Simulation summary

compound; space group; system; theory; result
triclinic H2InAsO5; P-1, No. 2; lead incorporated on the indium sublattice (Pb_In), 1-in-4 replacement; r2SCAN; "unit-cell edge length a 5.581 Å; unit-cell edge length b 5.755 Å; cell length c 6.798 Å; mean dopant-site bond length (CN = 6) 2.318 Å; volumetric strain based on volume per atom 3.175 %"
tetragonal ditantalum silicide (Ta2Si); I4/mcm, No. 140; titanium incorporated on the tantalum sublattice (Ti_Ta), 1-in-16 replacement; r2SCAN; ΔE_sub -0.31 eV